DFT results

With GGA-PBE, we obtain for FeCo2Ni (space group Cmmm) (-1% biaxial strain in the (001) plane) a net magnetic moment μ of 1.6 μB per atom.